## clean (010) face of orthorhombic NiSi (Pnma, shortest axis b), Xe atom (bonded to Ni of the surface) of reacted XeF2 (split into Xe (on Ni) and 2 × F (on Si)), coverage 0.89 per nm²
r2SCAN+rVV10 results
remark: the thin slab distorts; the surface is metastable, as it has a lower form; other products may be lower
distance from adsorbate Xe to the bonded surface Ni atom: 2.91 angstrom
perpendicular height above the outermost heavy atom of the adsorbate-free substrate: 2.9 angstrom